crystal; system; functional; remark; result
In-vacancy defect close to the Al₂O₃-on-In₀.₅Ga₀.₅As(001) interface (In₀.₅Ga₀.₅As termination: As); 2.3 Å into In₀.₅Ga₀.₅As from interface 2, lower As-terminated (001) In₀.₅Ga₀.₅As against Al₂O₃, site bonded to 4 As; TASK; "one site in one model; a metastable level in HSE06; the defect moves or rebonds away from this site; the same calculation in HSE06 missed its lab check"; ε(+1/0) − E_VBM, In₀.₅Ga₀.₅As 0.70 eV
V_In near the In₀.₅Ga₀.₅As/InP(001) interface, with the In₀.₅Ga₀.₅As pseudomorphic; d = 2.2 Å from interface 1 into In₀.₅Ga₀.₅As, NN: 4 As; HSE; "one site in one model; one charge is only metastable; a nearby site is lower; a lower state of another sort isn't counted; this method missed its lab check"; "ε(-2/-3) − E_VBM, In₀.₅Ga₀.₅As 0.55 eV; thermodynamic transition level (-2/-3), energy below the conduction band edge of In₀.₅Ga₀.₅As -0.04 eV; ε(-2/-3) − E_VBM, InP 1.01 eV; thermodynamic transition level (-2/-3), energy below the conduction band edge of InP 0.31 eV"